First-principles data

Formula; Case; Theory; Result
third intermediate in the aqueous cleavage of the Si-N bond of Si(NH2)3-NH2 (a cluster model of silicon nitride) by acid hydrolysis with H3O⁺; "4 further explicit waters, etchant at 1 mol/L, associative path; at this point: adduct"; ωB97M-V/SMD//B3LYP-D4; "Si(central)–N(leaving) Wiberg index 0.83; IAO partial charge of the central Si 1.74 e; leaving N atom charge (IAO) -1.04 e; new-bond Si–O Wiberg index 0.72"
fifth transition state in the aqueous cleavage of the Si-N bond of SiF3-NHSi(NH2)3 (a cluster model of silicon nitride) by F⁻; "3 further explicit waters, etchant at 1 mol/L, associative path; at this point: Si-N breaks"; ωB97M-V/SMD//B3LYP-D4; "Si(central)–N(leaving) Wiberg index 0.08; IAO partial charge of the central Si 2.01 e; leaving N atom charge (IAO) -1.02 e"
second transition state in the aqueous cleavage of the Si-N bond of Si(SiH3)3-NHSiH3 (a cluster model of silicon-rich nitride) by OH⁻; "3 further explicit waters, etchant at 1 mol/L, associative path; at this point: Si-N breaks and H transfer"; ωB97M-V/SMD//B3LYP-D4; "Si(central)–N(leaving) Wiberg index 0.40; IAO partial charge of the central Si 0.50 e; leaving N atom charge (IAO) -1.05 e"
INT1 for aqueous H₃PO₄/H₃O⁺-mediated Si–N cleavage in Si(CH₃)₂(NH₂)–NHSiH₃ (SiCN cluster model); "3 further explicit waters, etchant at 1 mol/L, its parts already together, associative path; at this point: adduct"; ωB97M-V/SMD//B3LYP-D4; "Si(central)–N(leaving) Wiberg index 0.77; IAO partial charge of the central Si 1.57 e; leaving N atom charge (IAO) -1.14 e; new-bond Si–O Wiberg index 0.37"
the second transition state in the aqueous cleavage of the Si-N bond of Si(CH3)2(NH2)-NHSiH3 (a cluster model of SiCN) by HF with H3PO4; "3 further explicit waters, etchant at 1 mol/L, its parts already together, associative path; at this point: H transfer"; ωB97M-V/SMD//B3LYP-D4; "Si(central)–N(leaving) Wiberg index 0.68; IAO partial charge of the central Si 1.61 e; leaving N atom charge (IAO) -1.08 e"
the intermediate in the aqueous cleavage of the Si-N bond of Si(OH)3-NHSiH3 (a cluster model of silicon nitride) by water; "2 further explicit waters, in pure water, associative path; at this point: adduct"; ωB97M-V/SMD//B3LYP-D4; "Si(central)–N(leaving) Wiberg index 0.38; IAO partial charge of the central Si 1.86 e; leaving N atom charge (IAO) -0.94 e"
intermediate 2 of the aqueous Si(NH₂)₂F-NHSiH₃ + HF₂⁻ reaction (silicon nitride cluster model, Si–N cleavage); "6 further explicit waters, etchant at 1 mol/L, associative path; at this point: adduct"; ωB97M-V/SMD//B3LYP-D4; "Si(central)–N(leaving) Wiberg index 0.62; new-bond Si–O Wiberg index 0.40"
third transition state in the aqueous cleavage of the Si-N bond of Si(NH2)F2-NHSiH3 (a cluster model of silicon nitride) by two HF; "3 further explicit waters, etchant at 1 mol/L, its parts already together, associative path; at this point: 2 H transfers"; ωB97M-V/SMD//B3LYP-D4; "Si(central)–N(leaving) Wiberg index 0.61; IAO partial charge of the central Si 1.92 e; leaving N atom charge (IAO) -1.13 e"